r2SCAN + spin-orbit coupling run on monoclinic As2Se3 (C2/m, No. 12), negative charge carriers (e⁻) (remark: The undoped crystal's own electrons and holes change the coefficient by 10 μV/K or more up to 10¹⁹ per cm³ at 900 K, and the second set's often at heavier doping and lower temperature too. Those values hang on the gap, and on giving electrons and holes the same relaxation time. r2SCAN usually makes a gap too narrow. HSE06 gives these bands a gap of 1.03 eV) finished: maximum PF/τ at 300 K = 9.9 ×10¹⁰ W/(m K² s), maximum PF/τ at 600 K = 26 ×10¹⁰ W/(m K² s), maximum PF/τ at 900 K = 50 ×10¹⁰ W/(m K² s)
r²SCAN run on Cs2ZrMo3O12 (C2/c) finished: high-frequency relative permittivity = 3.02, ε_ionic = 5.20, index of refraction = 1.74, birefringence δ = 0.082, optical reflectivity at photon energies below E_g = 0.073, electronic polarizability α_e = 34.1 Å³ per formula unit
r²SCAN run on monoclinic Ta2O5 (C2/m, No. 12) finished: F_vib(50 K) = 68 meV/atom, F_vib(100 K) = 67 meV/atom, F_vib(200 K) = 57 meV/atom, F_vib(298 K) = 40 meV/atom, F_vib(600 K) = -49 meV/atom, F_vib(1000 K) = -221 meV/atom
r²SCAN run on cubic TlSc3B (Pm-3m, No. 221) finished: room-temperature resistivity = 81.0 uOhm cm